{"formula": "Si(CH3)2(OH)–OH + HF·H3O⁺ (aqueous Si–O cleavage, low-k OSG cluster model)", "case": "3 further explicit waters, etchant at 1 mol/L, its parts already together, direct path with no adduct", "xc": "ωB97M-V/C-PCM//B3LYP-D4", "remark": "this method missed its lab check", "ΔG‡ at 25 °C (maximum rise in G from the reactants or any prior minimum) [kJ/mol]": 53.0, "base-10 logarithm of the per-bond Eyring rate in s⁻¹ at 25 °C and a pre-associated etchant concentration of 1 mol L⁻¹": 3.5}
{"formula": "Si–H bond cleavage in SiHF2-H by H2O in aqueous solution", "case": "3 further explicit waters, in pure water, associative path", "xc": "LC-ωPBE-D3(BJ)/SMD//B3LYP-D4", "remark": "this method missed its lab check", "ΔG‡ at 25 °C (maximum rise in G from the reactants or any prior minimum) [kJ/mol]": 65.7, "log10 of the Eyring rate constant per bond (s⁻¹) in pure water at 25 °C": 1.3}